Relaxed structures from a DFT study of the gas-phase ligand exchange Cu(iPr-amd) + Al(N(CH3)2)3 → Cu(N(CH3)2) + Al(N(CH3)2)2(iPr-amd); iPr-amd: N,N'-diisopropylacetamidinate

They can include metastable forms and fragments. Learned potentials proposed many of the starting structures.

A free molecule (1 Al, 12 C, 29 H and 4 N atoms, singlet), relaxed in ωB97X-D3(BJ):
46
pbc="F F F"
Al -0.342 -0.232 -0.578
C 1.51 0.96 2.591
H 0.842 1.043 3.457
H 2.313 0.249 2.832
H 1.977 1.939 2.408
C 0.775 0.507 1.361
N 1.356 0.304 0.182
C 2.786 0.19 -0.04
H 3.323 0.87 0.646
C 3.252 -1.246 0.222
H 4.334 -1.355 0.05
H 2.716 -1.939 -0.447
H 3.035 -1.552 1.259
C 3.089 0.619 -1.474
H 2.542 -0.023 -2.184
H 2.773 1.658 -1.648
H 4.165 0.537 -1.693
N -0.527 0.253 1.289
C -1.532 0.629 2.266
H -1.175 0.383 3.283
C -1.824 2.131 2.194
H -2.171 2.394 1.181
H -0.919 2.722 2.405
H -2.602 2.422 2.918
C -2.788 -0.197 1.991
H -2.569 -1.273 2.047
H -3.584 0.04 2.713
H -3.165 0.019 0.978
C -0.503 2.261 -1.948
H -0.198 2.503 -2.988
H 0.371 2.431 -1.3
H -1.278 3.004 -1.662
N -0.973 0.901 -1.82
C -2.143 0.644 -2.628
H -2.978 1.336 -2.389
H -2.511 -0.382 -2.466
H -1.937 0.757 -3.713
C -0.66 -2.57 -2.204
H -1.575 -3.182 -2.356
H -0.651 -1.789 -2.981
H 0.206 -3.239 -2.398
N -0.61 -1.981 -0.886
C -0.55 -2.976 0.159
H -1.443 -3.636 0.16
H -0.494 -2.495 1.149
H 0.336 -3.639 0.062

An intermediate (1 Al, 14 C, 1 Cu, 35 H and 5 N atoms, singlet), relaxed in ωB97X-D3(BJ):
56
pbc="F F F"
Cu -1.829 0.439 0.702
C 2.064 1.074 2.42
H 2.817 1.565 1.789
H 1.761 1.786 3.193
H 2.549 0.221 2.919
C 0.881 0.615 1.582
N -0.343 0.895 1.945
C -0.682 1.688 3.124
H 0.018 1.493 3.955
C -0.662 3.182 2.789
H -1.356 3.383 1.956
H 0.341 3.507 2.471
H -0.966 3.793 3.654
C -2.069 1.251 3.595
H -2.081 0.175 3.824
H -2.816 1.44 2.8
H -2.385 1.808 4.49
N 1.114 -0.082 0.439
C 2.492 -0.515 0.131
H 3.139 -0.307 0.991
C 3.056 0.26 -1.061
H 3.028 1.344 -0.867
H 2.467 0.058 -1.966
H 4.1 -0.03 -1.262
C 2.549 -2.029 -0.081
H 3.59 -2.357 -0.234
H 1.97 -2.326 -0.965
H 2.144 -2.557 0.796
Al -0.247 -0.499 -0.872
C -2.113 1.188 -2.282
H -2.884 1.964 -2.113
H -2.628 0.224 -2.392
H -1.631 1.414 -3.253
N -1.152 1.143 -1.187
C -0.43 2.404 -1.106
H 0.286 2.386 -0.275
H -1.119 3.255 -0.938
H 0.133 2.622 -2.038
C -1.088 -2.4 1.166
H -0.67 -3.365 0.812
H -0.317 -1.89 1.758
H -1.93 -2.641 1.843
N -1.521 -1.553 0.063
C -2.576 -2.215 -0.694
H -2.261 -3.211 -1.064
H -2.862 -1.618 -1.572
H -3.483 -2.368 -0.079
C 0.203 -2.686 -2.691
H -0.055 -3.241 -1.776
H -0.536 -2.971 -3.469
H 1.19 -3.064 -3.037
N 0.214 -1.265 -2.443
C 0.571 -0.51 -3.62
H 1.581 -0.771 -4.003
H -0.138 -0.676 -4.459
H 0.574 0.571 -3.406

The reactants' complex (1 Al, 14 C, 1 Cu, 35 H and 5 N atoms, singlet), relaxed in ωB97X-D3(BJ):
56
pbc="F F F"
Cu 0.043 -0.639 0.301
C -3.267 -1.664 -1.614
H -3.036 -1.914 -2.661
H -3.78 -2.532 -1.174
H -3.958 -0.813 -1.607
C -1.993 -1.371 -0.851
N -0.978 -2.208 -0.781
C -0.904 -3.433 -1.552
H -1.915 -3.825 -1.774
C -0.186 -3.185 -2.885
H -0.723 -2.435 -3.488
H -0.097 -4.109 -3.481
H 0.827 -2.795 -2.693
C -0.171 -4.492 -0.727
H -0.701 -4.679 0.22
H -0.082 -5.444 -1.276
H 0.844 -4.138 -0.481
N -1.777 -0.225 -0.194
C -2.764 0.808 0.043
H -3.335 1.013 -0.884
C -3.755 0.404 1.141
H -4.497 1.198 1.33
H -3.21 0.205 2.078
H -4.299 -0.514 0.868
C -2.032 2.093 0.421
H -2.733 2.927 0.584
H -1.465 1.934 1.353
H -1.317 2.378 -0.367
Al 1.511 1.273 0.703
C 0.851 3.571 2.187
H 0.068 3.578 2.972
H 1.531 4.421 2.396
H 0.355 3.771 1.225
N 1.567 2.31 2.148
C 2.251 2.03 3.391
H 2.94 2.853 3.666
H 2.855 1.114 3.315
H 1.547 1.9 4.239
C 2.067 3.352 -1.141
H 1.265 4.041 -1.477
H 2.5 3.767 -0.217
H 2.858 3.372 -1.918
N 1.573 2.008 -0.918
C 1.017 1.418 -2.118
H 0.618 0.41 -1.919
H 1.775 1.332 -2.923
H 0.177 2.018 -2.521
C 2.017 -1.221 2.142
H 3.052 -1.196 2.532
H 1.356 -0.745 2.88
H 1.718 -2.28 2.048
N 1.923 -0.532 0.853
C 2.793 -1.155 -0.149
H 3.847 -1.138 0.184
H 2.503 -2.205 -0.329
H 2.725 -0.612 -1.102
